Simulation summary

LiBaNi2Al4O11 (space group R-3m) by r2SCAN (remark: the magnetic order is undecided) → largest atomic magnetic moment 1.60 μB, magnetisation μ0M 0.06 T, energy of the lowest non-ferromagnetic order relative to the ferromagnetic state -3.3 meV per magnetic atom